Simulation summary

At the HSE level, Mg2In7 (space group #162) (remark: doubtful: the k-mesh, or the interpolation on it, may be too coarse) shows a near-Fermi-level density of states (DOS, window half-width ≈ 0.2 eV) of 0.249 states/eV per atom.